Simulation summary

| formula | space group | system | functional | remark | result |
|---|---|---|---|---|---|
| CaBiO₂I | Cmcm | substitutional sulfur impurity at the oxygen site, 1 of 12 replaced | r2SCAN+D3(BJ)-ATM | - | substitution energy 3.12 eV |
| Y₄AgSeS₂ | P2/m | substitutional tellurium impurity at the sulfur site (site 2 of 2), 1 of 8 replaced | DFT (PBEsol) | - | N(E) within ~0.4 eV of EF 0.526 states/eV per atom |
| InGa7P6As2 | Cm | - | PET-OMat-S (machine-learned potential) | - | incompressibility 68 GPa |
| Hf₂NiGeSi(010) slab | C2/m | 7.7 Å thin film | HISS | - | N(E) within ~0.2 eV of EF 0.527 states/eV per atom |
| V₆AlFeN₂ | Amm2 | - | DFT (PBEsol) | - | average volume per atom 11.2 Å³/atom |
| Fe₃Pt₄Ni₂ | C2/m | - | SevenNet-0 (machine-learned potential) | - | formation energy per atom -0.15 eV/atom |
| HfZr2S3Se3 | Cm | - | TASK | - | calculated smallest valence-to-conduction band gap at the same k-point 1.651 eV |
| IrCo₄ | I4/m | - | TASK | - | N(E) within ~0.2 eV of EF 0.903 states/eV per atom; degree of spin polarisation around EF -73.40 %; maximum site-projected spin moment 2.026 Bohr magnetons |
| TaNb₅As₂P₄ | Cm | neutral antisite tantalum on the niobium sublattice (site 4 of 5), 36-atom supercell, elemental reference states | DFT (PBEsol) | - | energy of formation 0.20 eV |
| ScAg₂Zn(010) slab | Cmcm | 10.2 Å thin film | DFT (PBEsol) | - | surface energy per unit area 1.11 J m-2 |
| Sc₂Co₁₂P₇ | P6̄ | - | HSE06 hybrid DFT | doubtful: the average over energy may be far from the value at the Fermi level itself, and can even change the other way | N(E) within ~0.4 eV of EF 0.201 states/eV per atom; degree of spin polarisation around EF 30.10 % |
| LaNi₃GaB | P3̄1m | neutral gallium vacancy, 36-site supercell | HISS | - | N(E) within ~0.4 eV of EF 0.394 states/eV per atom |
| WSSe | Pmma | - | r2SCAN meta-GGA | doubtful | electron band mass 0.49 m_0 |
| Ni₆AgS₈ | R3̄ | substitutional bromine impurity at the sulfur site (next to 1 Ag and 3 Ni), 1 of 16 replaced | r2SCAN+SOC | doubtful: it includes the strain energy of another functional's geometry | substitution energy 0.23 eV |
| As₃Se₂SCl₃ | R3 | - | r2SCAN+D3(BJ) | - | harmonic average of the effective mass of holes over crystal directions 0.889 m_0; highest zone-center phonon frequency of the computed cell 314.7 cm-1; energy relative to the composition-weighted average of AsSeCl and AsSCl in their P3m1 forms 0.381 meV atom⁻¹ |
| Pd₉Te₁₆N₂ | C2/m | near pair | HSE06 hybrid DFT | - | N(E) within ~0.4 eV of EF 0.376 states/eV per atom |